DFT results

crystal	space group	system	method	remark	effective mass of electrons [m_e]
rhombohedral CdZnTeSe	#160	strained +1.2% in shear between [1-100] and [0001]	PBEsol	-	0.07
tetragonal ScSi2TaO8	#119	-	r2SCAN	-	1.92
monoclinic HfGe2SiO8	#5	-	PBEsol	-	0.58
ScFeCl6	-	freestanding sheet	PBE	doubtful	3.88
Pb2ZrTiO6	Pmm2	-1.2% biaxial strain in the (010) plane	r2SCAN+rVV10	doubtful	1.21
TlSe-type TlInTe2	-	-	PBEsol	-	0.17
Cs2SnGeI6	P4/m	-	r2SCAN	doubtful: the gap is so narrow that the bands may be inverted	0.08
GeCrTe3	-	freestanding sheet, ε_biax = +2.4% in plane	LDA	-	0.69